When NaAlSe2 (space group C2) (+2.4% [010] uniaxial strain) is calculated with RS-DDH, the calculated Eg is 4.98 eV.
We ran HSE06 on ordered Ge0.5Si0.5S2 (space group I-4) and found that its calculated Eg is 3.71 eV.
We ran HSEsol+SOC on Ti3W (space group Pm-3n) and found that its calculated Eg is 0.00 eV.
When ordered Ge0.25Si0.75 (space group R3m) (+1.6% biaxial strain in (0001), no Poisson relaxation) is calculated with r2SCAN, the calculated Eg is 0.72 eV.
We ran AM05 on PtPbS2Se (space group C2/m) (lattice fixed to that of PtGeS2Se) (remark: doubtful: a control may not isolate what it is meant to, or may not be quite as described) and found that its calculated Eg is 0.00 eV.
When La3ZnCd2 (space group P4/mmm) (lattice fixed to that of La3ZnIn2) is calculated with r2SCAN, the calculated Eg is 0.00 eV.
We ran HISS on Ti2AlC (space group R-3m) and found that its calculated Eg is 0.00 eV. In the lab, Ti2AlC (MAX phase, P63/mmc) shows a band gap of 0 eV (a metal, no gap).
When Ga8PAs5Sb2 (space group R3m) is calculated with r2SCAN, the calculated Eg is 0.00 eV.
When Pb3Se2Te (space group C2/c) is calculated with PBEsol0, the calculated Eg is 1.45 eV.
We ran HSEsol on Ta2GaC MAX phase and found that its calculated Eg is 0.00 eV.
We ran PBEsol+D3(BJ) on MgSiO3 (space group Ibam) (shear strain of +3.38% between the [001] and [010] directions) and found that its calculated Eg is 4.34 eV. In the lab, unstrained MgSiO3 (enstatite, Pbca) shows a band gap of 8.8 eV (300 K, normal-incidence specular reflectance).
When Ca2SnO4 (space group Pbam) ((001) in-plane biaxial strain of +3%) is calculated with optB88-vdW, the calculated Eg is 2.84 eV. Measurements on unstrained Ca2SnO4 (Pbam) find a band gap of 5.05 eV.
When SrAg2PbGe (space group C2) is calculated with r²SCAN+rVV10, the calculated Eg is 0.00 eV.
We ran LDA on TiTaC2 (space group P4mm) and found that its calculated Eg is 0.00 eV.
When InGa3AlN5 (space group R3m) (+1.6% biaxial strain in (0001), no Poisson relaxation) is calculated with HISS, the calculated Eg is 2.80 eV.
When Sn2Ge2SeTe3 (space group R3m) is calculated with HSE12+SOC, the calculated Eg is 0.51 eV.